Q: What does HISS give for the (100) surface of HfNb2Ga2 (space group P4/mbm) (17.5 Å film)?
A: The work function Φ is 4.0 eV.

Task: estimate the r2SCAN meta-GGA result for a Li substitutional on Ge (LiGe) in tetragonal germanium disulphide (space group I-42d) (1 in 10).
Answer: cell parameter a 5.513 angstrom, lattice parameter c 9.379 angstrom, average nearest-neighbor distance at the 4-coordinate dopant site 2.420 angstrom and ΔV_atom/V_atom -1.520 %

Q: What does BEEF-vdW give for the (10-10) surface of PtAg5 (space group P-62m) (8.5 Å film)?
A: The work function Φ is 4.4 eV.

Q: What does HSE06 hybrid DFT give for the (100) surface of tetragonal SrLa4Pt4 (space group I4/m) (19.1 Å film)?
A: The D(E) averaged from about 0.2 eV below to about 0.2 eV above E_F is 0.528 states/eV per atom.

Task: estimate the HSEsol result for the (100) surface of In3GaAl2N6 (space group C2) (9.9 Å film).
Answer: electron affinity (EA) 4.0 eV

Task: estimate the r2SCAN meta-GGA result for monoclinic Ga2Al3PSb4 (space group C2).
Answer: directionally averaged hole effective mass (harmonic mean) 0.164 m_0

Task: estimate the DFT (PBEsol) result for the (311) surface of cubic IrSn2 (space group Fm-3m) (9.6 Å film).
Answer: work function Φ 4.6 eV

Q: What does r2SCAN meta-GGA give for the (11-20) surface of rhombohedral ZrTiC2 (space group R-3m) (8.0 Å film)?
A: The D(E) averaged from about 0.2 eV below to about 0.2 eV above E_F is 0.372 states/eV per atom.